DFT results

According to r2SCAN with half a core hole, an O atom (neighbours Ga at 1.82 Å (which has 4 O), Ga at 1.87 Å (4 O), Ga at 1.99 Å (5 O)) in amorphous indium gallium zinc oxide with an atomic ratio of In:Ga:Zn = 1:4:1 (quenched sample no. 1, free of defects, convolved with a 1 eV broadening function, energies calibrated on the observed peak of ZnO) (remark: not checked against measurements; a learned potential made the glass) has an O K-edge XAS peak cross-section (1st of 2 peaks) of 0.96 Mb and an absolute height of the 2nd of 2 peaks in the oxygen K-edge absorption spectrum of 1.34 Mb.
According to HSE06 on r2SCAN geometries, an O atom (bonded to 4 In; 3.55 Å from the defect) (the lower in coupling of 2 such) at interstitial H (charge +1; as a hydroxyl; nearest metals In at 2.4 Å, In at 2.4 Å, In at 2.8 Å, In at 2.9 Å and In at 2.9 Å) in amorphous indium gallium oxide with an atomic In:Ga ratio of 3:1 (remark: such values missed their lab check; a learned potential made the glass) has a C_Q (e²qQ/h) of ¹⁷O of -1.79 MHz.